DFT results

When FeLi<sub>4</sub>MnO<sub>6</sub> [C2, monoclinic] is calculated with r2SCAN+U, the average volume of lithium atoms by Bader partitioning is 2.8 Å3, the average volume of manganese atoms by Bader partitioning is 6.5 Å3, the average volume of iron atoms by Bader partitioning is 6.7 Å3 and the average volume of oxygen atoms by Bader partitioning is 12.7 Å3.

When Cs2TiTe2S [C2/m] is calculated with r2SCAN+rVV10, the average volume of cesium atoms by Bader partitioning is 41.9 Å3, the average volume of titanium atoms by Bader partitioning is 11.7 Å3, the average volume of tellurium atoms by Bader partitioning is 59.1 Å3 and the average volume of sulfur atoms by Bader partitioning is 39.2 Å3.

When C<sub>16</sub>H<sub>13</sub>NO<sub>4</sub>S [P-1, triclinic] is calculated with r2SCAN+rVV10, the average volume of carbon atoms by Bader partitioning is 10.1 Å3, the average volume of hydrogen atoms by Bader partitioning is 6.4 Å3, the average volume of oxygen atoms by Bader partitioning is 17.3 Å3, the average volume of nitrogen atoms by Bader partitioning is 13.8 Å3 and the average volume of sulfur atoms by Bader partitioning is 5.6 Å3.

When AlCu<sub>4</sub>ScTiZn [P4/mmm, tetragonal] is calculated with r2SCAN meta-GGA, the average volume of scandium atoms by Bader partitioning is 10.3 Å3, the average volume of titanium atoms by Bader partitioning is 10.2 Å3, the average volume of copper atoms by Bader partitioning is 16.2 Å3, the average volume of zinc atoms by Bader partitioning is 13.5 Å3 and the average volume of aluminum atoms by Bader partitioning is 11.6 Å3.

When AsCr<sub>2</sub>N [Pmmn, orthorhombic] is calculated with r2SCAN meta-GGA, the average volume of chromium atoms by Bader partitioning is 9.2 Å3, the average volume of arsenic atoms by Bader partitioning is 19.8 Å3 and the average volume of nitrogen atoms by Bader partitioning is 11.2 Å3.

We ran r2SCAN meta-GGA on Ge<sub>2</sub>NbTaY<sub>2</sub> [P-4m2, tetragonal] and found that its average volume of yttrium atoms by Bader partitioning is 17.4 Å3, its average volume of tantalum atoms by Bader partitioning is 18.9 Å3, its average volume of niobium atoms by Bader partitioning is 17.6 Å3 and its average volume of germanium atoms by Bader partitioning is 27.9 Å3.

We ran r2SCAN meta-GGA on AuCu3-type In<sub>3</sub>Y and found that its average volume of yttrium atoms by Bader partitioning is 17.3 Å3 and its average volume of indium atoms by Bader partitioning is 27.0 Å3.

When Hf3Mn7Fe2 [R-3m] is calculated with r2SCAN meta-GGA, the average volume of hafnium atoms by Bader partitioning is 15.3 Å3, the average volume of manganese atoms by Bader partitioning is 14.6 Å3 and the average volume of iron atoms by Bader partitioning is 14.4 Å3.

We ran r2SCAN meta-GGA on Ir<sub>2</sub>MgPdY<sub>3</sub>Zn<sub>2</sub> [Amm2, orthorhombic] and found that its average volume of yttrium atoms by Bader partitioning is 15.1 Å3, its average volume of magnesium atoms by Bader partitioning is 6.9 Å3, its average volume of iridium atoms by Bader partitioning is 31.2 Å3, its average volume of palladium atoms by Bader partitioning is 27.4 Å3 and its average volume of zinc atoms by Bader partitioning is 17.1 Å3.

When Ba<sub>3</sub>PtSr [C2/m, monoclinic] is calculated with r2SCAN+rVV10, the average volume of barium atoms by Bader partitioning is 48.1 Å3, the average volume of strontium atoms by Bader partitioning is 62.6 Å3 and the average volume of platinum atoms by Bader partitioning is 47.2 Å3.

When Rb<sub>2</sub>Te<sub>6</sub>UY<sub>2</sub> [C2/m, monoclinic] is calculated with r2SCAN+rVV10, the average volume of rubidium atoms by Bader partitioning is 30.5 Å3, the average volume of yttrium atoms by Bader partitioning is 16.5 Å3, the average volume of uranium atoms by Bader partitioning is 22.7 Å3 and the average volume of tellurium atoms by Bader partitioning is 50.3 Å3.

When AlCoIrTa [F-43m, cubic] is calculated with r2SCAN meta-GGA, the average volume of tantalum atoms by Bader partitioning is 12.8 Å3, the average volume of cobalt atoms by Bader partitioning is 13.4 Å3, the average volume of iridium atoms by Bader partitioning is 25.3 Å3 and the average volume of aluminum atoms by Bader partitioning is 5.8 Å3.

We ran r2SCAN+U on Ba<sub>2</sub>CuO<sub>6</sub>Te [I4/mmm, tetragonal] and found that its average volume of barium atoms by Bader partitioning is 21.4 Å3, its average volume of copper atoms by Bader partitioning is 9.3 Å3, its average volume of tellurium atoms by Bader partitioning is 8.4 Å3 and its average volume of oxygen atoms by Bader partitioning is 12.6 Å3.

We ran r2SCAN+rVV10 on TaIrTe<sub>4</sub> (tantalum iridium telluride) [Cm, monoclinic] and found that its average volume of iridium atoms by Bader partitioning is 19.4 Å3, its average volume of tantalum atoms by Bader partitioning is 14.7 Å3 and its average volume of tellurium atoms by Bader partitioning is 31.7 Å3.

When Nb3Sb3O13 [Cm] is calculated with r2SCAN meta-GGA, the average volume of niobium atoms by Bader partitioning is 9.2 Å3, the average volume of antimony atoms by Bader partitioning is 17.3 Å3 and the average volume of oxygen atoms by Bader partitioning is 15.1 Å3.

We ran r2SCAN meta-GGA on BaCuSi2 [Pmmn] and found that its average volume of barium atoms by Bader partitioning is 28.0 Å3, its average volume of copper atoms by Bader partitioning is 16.4 Å3 and its average volume of silicon atoms by Bader partitioning is 21.4 Å3.